Computed values

[DFT (PBEsol)] Ag2RbFrTe2 [P-3m1], in the FrKAg2Te2 lattice (remark: without LO-TO splitting): highest optical phonon frequency at Γ = 144 1/cm
[SevenNet-l3i5 (machine-learned potential)] BaCdOS [P63mc]: arithmetic mean of the Voigt and Reuss shear moduli = 19.85 GPa, Young's modulus E in the Hill approximation = 52.65 GPa, single-crystal elastic constant C11 = 81.75 GPa, single-crystal elastic constant C12 = 39.85 GPa, single-crystal elastic constant C13 = 38.25 GPa, single-crystal elastic constant C33 = 62.48 GPa
[MACE-MPA-0 (machine-learned potential)] Pt5Cr [P4/mmm]: average volume per atom = 15 Å³/atom
[DFT (r2SCAN)] Al2WTa [Pm]: lowest zone-center optical phonon frequency (negative if imaginary) = 131.6 1/cm
[r2SCAN+D4] CdZnMgO3 [P1]: relative permittivity ε_r (electronic contribution, averaged over directions) = 4.113, orientationally averaged refractive index in the long-wavelength limit = 2.028
[DFT-LDA] KBaSF [P4/nmm]: total (electronic + ionic) dielectric constant = 12
[hybrid DFT (HSE06)] PdTa2Si2 [Immm], in the Zr2PdSi2 lattice: DOS within ~0.2 eV of E_F = 0.237 states/eV per atom
[N12] arsenopyrite-type FeAsTe: average volume per atom = 17 Å³/atom